Computed values

| formula | space group | case | method | formation energy [eV atom⁻¹] |
|---|---|---|---|---|
| tetragonal HfMnIr2Co2Ga2 | P-4m2 | - | LDA | -0.4 |
| trigonal MgCd2HgTe4 | P3m1 | P3m1 configuration, 30% heteroatomic pairs | LDA | -0.4 |
| Sc2AsTe | P63/mmc | - | MS0 | -1.4 |
| tetragonal Ca3BeN2O | P4/mmm | - | r²SCAN | -1.7 |
| trigonal CaMgPd2Si2 | P-3m1 | - | r²SCAN | -0.7 |
| tetragonal Ti5CuNi2 | P4/mmm | - | MACE-MPA-0 (machine-learned potential) | -0.2 |
| orthorhombic FrCsMnF5 | Pmmm | - | r2SCAN+rVV10 | -3.1 |
| rhombohedral AgZnIn2 | R-3m | - | r2SCAN+rVV10+SOC | 0.1 |